Calculated properties

formula, space group, system, theory, result
cubic BaZrO3, Pm-3m, +1% biaxial strain in the (110) plane, PBE, "energy relative to the unstrained cell 2.745 meV/atom; mean in-plane stress, positive in tension 2.837 GPa"
In3PAs2, P3m1, +1% uniaxial strain along [0001], PBE, "energy relative to the unstrained cell 0.774 meV/atom; uniaxial stress, positive in tension 0.873 GPa"
Si2GeO6, "C222, #21", -1% strain applied along the [100] axis, PBEsol+D3, "energy relative to the unstrained cell 0.462 meV/atom; uniaxial stress, positive in tension -0.999 GPa"
L10 NiFe, "P4/mmm, #123", +1.5% strain applied along the [001] axis, EAM (force field), "energy relative to the unstrained cell 0.835 meV/atom; uniaxial stress, positive in tension 1.803 GPa"
gamma-P3N5, "Imm2, #44", (001) in-plane biaxial strain of -1.2%, PET-OMat-S (machine-learned potential), "energy relative to the unstrained cell 4.759 meV/atom; mean in-plane stress, positive in tension -6.487 GPa"
ordered Ba0.5Sr0.5TiO3, "P4mm, #99", +2.4% strain applied along the [100] axis, RPBE, "energy relative to the unstrained cell 4.045 meV/atom; uniaxial stress, positive in tension 4.075 GPa"
Sr2CP2Cl2, "C2/m, #12", (001) in-plane biaxial strain of -2%, PET-OMat-S+D3(BJ) (machine-learned potential), "energy relative to the unstrained cell 2.190 meV/atom; mean in-plane stress, positive in tension -0.679 GPa"
AgBiV4O12, P-1, "+3% uniaxial strain along [010], other dimensions held", PBE, "energy relative to the unstrained cell 5.661 meV/atom; uniaxial stress, positive in tension 4.223 GPa"
Mg2CrMoO8, "Amm2, #38", -2.25% strain applied along the [100] axis, PBEsol, "energy relative to the unstrained cell 1.805 meV/atom; uniaxial stress, positive in tension -1.843 GPa"
ordered AlP0.5As0.5, "R3m, #160", "+3% biaxial strain in (0001), no Poisson relaxation", PBEsol, "energy relative to the unstrained cell 21.97 meV/atom; mean in-plane stress, positive in tension 5.140 GPa"
Al4HfZrC5, "R3m, #160", (0001) in-plane biaxial strain of -0.8%, MACE-MPA-0 (machine-learned potential), "energy relative to the unstrained cell 2.251 meV/atom; mean in-plane stress, positive in tension -3.841 GPa"
TiMoCoAl, "Pmmm, #47", (010) in-plane biaxial strain of -1.5%, PET-OMat-S (machine-learned potential), "energy relative to the unstrained cell 5.317 meV/atom; mean in-plane stress, positive in tension -4.153 GPa"
ordered Hg0.5Zn0.5S, "Cm, #8", "+1.6% biaxial strain in (001), no Poisson relaxation", Stillinger-Weber (force field), "energy relative to the unstrained cell 5.776 meV/atom; mean in-plane stress, positive in tension 2.514 GPa"
Ruddlesden-Popper Sr2ZrO4, -, "[110] axis strained by +1%, remaining dimensions unchanged", SevenNet-l3i5 (machine-learned potential), "energy relative to the unstrained cell 0.944 meV/atom; uniaxial stress, positive in tension 1.878 GPa"
In2AlN3, Cmc21, +1% biaxial strain in the (001) plane, PBE, "energy relative to the unstrained cell 2.273 meV/atom; mean in-plane stress, positive in tension 2.823 GPa"
body-centered cubic Sr, -, (001) in-plane biaxial strain of +1.6%, PET-MAD-S 1.6 (machine-learned potential), "energy relative to the unstrained cell 0.385 meV/atom; mean in-plane stress, positive in tension 0.095 GPa"
Ni7Si4, "P-6m2, #187", (0001) in-plane biaxial strain of +1%, MACE-MPA-0 (machine-learned potential), "energy relative to the unstrained cell 3.119 meV/atom; mean in-plane stress, positive in tension 4.243 GPa"
Pd4AuAgSn4, "Pm, #6", +1.5% [100]/[010] shear strain, MACE-MPA-0 (machine-learned potential), energy relative to the unstrained cell 0.238 meV/atom; shear stress 0.255 GPa
chalcopyrite NaPN2, -, (001) in-plane biaxial strain of -1.6%, PET-OMAD-S (machine-learned potential), "energy relative to the unstrained cell 3.730 meV/atom; mean in-plane stress, positive in tension -3.358 GPa"
spinel CdIn2O4, -, (001) in-plane biaxial strain of +0.8%, PBE, "energy relative to the unstrained cell 0.682 meV/atom; mean in-plane stress, positive in tension 1.054 GPa"
Pb6ZnSe7, "R-3m, #166", +3.6% strain applied along the [0001] axis, PET-OMAD-S (machine-learned potential), "energy relative to the unstrained cell 4.384 meV/atom; uniaxial stress, positive in tension 1.566 GPa"
LaYAl2O6, "I-42m, #121", "-3% biaxial strain in (001), no Poisson relaxation", PET-OMat-S (machine-learned potential), "energy relative to the unstrained cell 27.97 meV/atom; mean in-plane stress, positive in tension -15.10 GPa"
W2ReO9, "Cmmm, #65", +1.5% strain applied along the [100] axis, LDA, "energy relative to the unstrained cell 2.088 meV/atom; uniaxial stress, positive in tension 3.397 GPa"
RbBiO3, Pm-3m, -1.6% uniaxial strain along [110], PET-OMat-S (machine-learned potential), "energy relative to the unstrained cell 1.815 meV/atom; uniaxial stress, positive in tension -2.258 GPa"